crystal, case, method, remark, "electronic adsorption energy ΔE_ads, exothermic negative [eV]"
"1,3-dimethylimidazol-2-ylidene adsorbed on Si(100)-(2×1), with one H on each dimer atom", molecularly adsorbed at 0.85 per nm², HSE06-D3//r2SCAN+rVV10, not checked against measurements, -0.47